Cu2GaAlO4 in P-3m1, -1% uniaxial strain along [0001] by revPBE+D3(BJ) (remark: doubtful) → directionally averaged hole effective mass (harmonic mean) 1.730 m_0
TiSi2O6 in #21 by GGA-PBEsol → directionally averaged hole effective mass (harmonic mean) 2.101 m_0
MgCdH3F in Amm2 by r²SCAN → directionally averaged hole effective mass (harmonic mean) 0.698 m_0
SiGe in #15, under an applied pressure of 2 GPa by r²SCAN → directionally averaged hole effective mass (harmonic mean) 0.165 m_0
tin platinum sulfide (SnPt2S6) in #162, +2% (0001) biaxial strain, out-of-plane dimension fixed by DFT-LDA → directionally averaged hole effective mass (harmonic mean) 0.859 m_0
Ga3InSe3S in #156, +1.5% strain applied along the [0001] axis by DFT-LDA → directionally averaged hole effective mass (harmonic mean) 0.241 m_0, strain energy per atom 0.400 meV atom⁻¹, uniaxial stress (+ tensile, − compressive) 0.458 GPa
indium aluminum phosphide (In5Al3P8) in #160, R3m-ordered, unlike-pair fraction 25% by GGA-PBEsol → directionally averaged hole effective mass (harmonic mean) 0.254 m_0
Al5PAs4 in #160, +1% (0001) biaxial strain, out-of-plane dimension fixed by vdW-DF-cx → directionally averaged hole effective mass (harmonic mean) 0.253 m_0, strain energy per atom 2.584 meV atom⁻¹, mean in-plane stress σ_∥ (positive = tensile) 1.754 GPa
Cd4PTe2Br in #25 by PW91 (remark: doubtful: the gap is so narrow that the bands may be inverted) → directionally averaged hole effective mass (harmonic mean) 0.339 m_0
AlBN2 in Pmm2, at 4.5 GPa by GLLB-SC (remark: doubtful) → directionally averaged hole effective mass (harmonic mean) 1.192 m_0
Sc7InN8 in P2/m by GGA-PBE → directionally averaged hole effective mass (harmonic mean) 0.431 m_0
TiO2-II in #60, uniaxial [010] strain of +2%, laterally clamped by GGA-PBEsol → directionally averaged hole effective mass (harmonic mean) 1.144 m_0, strain energy per atom 3.426 meV atom⁻¹, uniaxial stress (+ tensile, − compressive) 5.785 GPa [experiment: unstrained TiO2 (anatase, I41/amd): hole mass = 0.8 m_e (298 K)]
Al2TeSe in #186 by vdW-DF-C09 → directionally averaged hole effective mass (harmonic mean) 0.311 m_0
NbTaP2O10 in #6 by GGA-PBEsol → directionally averaged hole effective mass (harmonic mean) 3.313 m_0
RuAs2 in Pnnm, on the lattice of RuP2 by AM05 (remark: doubtful: the gap is so narrow that the bands may be inverted) → directionally averaged hole effective mass (harmonic mean) 0.251 m_0
cadmium telluride (CdTe), uniaxial [110] strain of +2.4%, laterally clamped by r²SCAN → directionally averaged hole effective mass (harmonic mean) 0.243 m_0, strain energy per atom 3.411 meV atom⁻¹, uniaxial stress (+ tensile, − compressive) 1.459 GPa [experiment: unstrained CdTe (zincblende, F-43m): hole mass = 0.66 m_e (77 K)]
HfZr2Si3C6 in P31m by GGA-PBE → directionally averaged hole effective mass (harmonic mean) 0.388 m_0
gallium indium phosphide (Ga2InP3) in #156, (0001)-plane biaxial strain: -0.75% by GLLB-SC → directionally averaged hole effective mass (harmonic mean) 0.254 m_0
potassium scandium hafnium oxide (KScHf2O6) in #38 by PBE+U → directionally averaged hole effective mass (harmonic mean) 1.753 m_0
WMo3O12 in Pm by r²SCAN+rVV10 → directionally averaged hole effective mass (harmonic mean) 1.740 m_0
HfZrN2O in Cm by GGA-PBEsol → directionally averaged hole effective mass (harmonic mean) 0.834 m_0
scandium magnesium tantalum oxide (ScMg2TaO6) in #225 by DFT-LDA (remark: doubtful) → directionally averaged hole effective mass (harmonic mean) 1.514 m_0
TiSnPt2S8 in C2/m, +3.6% biaxial strain in the (001) plane by GGA-PBE → directionally averaged hole effective mass (harmonic mean) 0.767 m_0, strain energy per atom 14.80 meV atom⁻¹, mean in-plane stress σ_∥ (positive = tensile) 2.997 GPa
Pb2HfSnO6 in P4/mmm by GGA-PBEsol (remark: doubtful) → directionally averaged hole effective mass (harmonic mean) 1.691 m_0
ZrPtS4 in P2/m, -0.75% biaxial strain in the (100) plane by vdW-DF2 → directionally averaged hole effective mass (harmonic mean) 0.644 m_0
Sc2InAlO6 in P-6m2, on the lattice of Sc2GaAlO6 by GGA-PBEsol (remark: doubtful) → directionally averaged hole effective mass (harmonic mean) 1.349 m_0
NaLaZr2O6 in P4/mmm by TPSS (remark: doubtful) → directionally averaged hole effective mass (harmonic mean) 1.681 m_0
Sc2InGaO6 in P-3m1, +1.6% biaxial strain in the (0001) plane, other dimensions held by rev-vdW-DF2 → directionally averaged hole effective mass (harmonic mean) 0.650 m_0
LiNbO2 in P63/mmc, +3% biaxial strain in the (0001) plane, other dimensions held by GGA-PBE → directionally averaged hole effective mass (harmonic mean) 0.593 m_0
lithium bismuth telluride (LiBiTe2) in #160 by GGA-PBE → directionally averaged hole effective mass (harmonic mean) 0.375 m_0
SnSi2O6 in #5, (001)-plane biaxial strain: -1.6% by GGA-PBEsol (remark: doubtful) → directionally averaged hole effective mass (harmonic mean) 3.133 m_0
GaZrTaO6 in P42nm, at 7.5 GPa by mBJ → directionally averaged hole effective mass (harmonic mean) 2.101 m_0